Computed values

Al3ClO4 [R-3] by r²SCAN+rVV10 → bulk modulus 33 GPa
La2Co3Ge5 [Ibam], no spin by PBE → bulk modulus 107 GPa
intermetallic WNiIr2 [Cmcm] by r2SCAN → bulk modulus 325 GPa
Cu2ZnSiS4 [Pc] by r2SCAN → bulk modulus 86 GPa
thallium telluride (Tl2Te) [P-3m1] by r²SCAN+rVV10 → bulk modulus 23 GPa
intermetallic NiAuGa2 [P-3m1] by r2SCAN → bulk modulus 119 GPa
cesium bismuth telluride (CsBiTe4) [P4/nbm] by r²SCAN+rVV10 → bulk modulus 28 GPa
vanadium gallium nitride (V3GaN) [Cmcm] by r2SCAN → bulk modulus 157 GPa
AsHf2Te [R3m] by r2SCAN → bulk modulus 111 GPa
intermetallic MoPt2Zn [P4/mmm] by r2SCAN → bulk modulus 234 GPa
bismuth telluride (Bi4Te3) [P-3m1] by r²SCAN+rVV10 → bulk modulus 27 GPa
Li2ZrF6 [P-31m] by r2SCAN → bulk modulus 66 GPa
Ga(SO4)F [Cm] by r²SCAN+rVV10 → bulk modulus 53 GPa
intermetallic PtZnGa [P42/mmc] by r2SCAN → bulk modulus 128 GPa
CdCrO7S [P-1] by r2SCAN → bulk modulus 11 GPa
Cr3GeN [P4/mbm], spin polarisation off by r2SCAN → bulk modulus 263 GPa